Formula & Symmetry & System & Method & ⟨d_NN⟩ (Al site, 12-fold coordination) [Å] \\
\hline
CaAl2Sb & P4/mmm & on the lattice of CaIn2Sb & DFT (r2SCAN) & 3.388 \\
AlZn2Au8 & C2/m, no. 12 & - & DFT (PBEsol) & 2.848 \\
Al2AuAg7Sb & Cm, no. 8 & - & DFT (r2SCAN) & 2.858 \\
AlNi2Cu5 & C2/m & - & DFT (r2SCAN) & 2.532 \\
Co3AlNi4 & P2/m & - & DFT (PBEsol) & 2.491 \\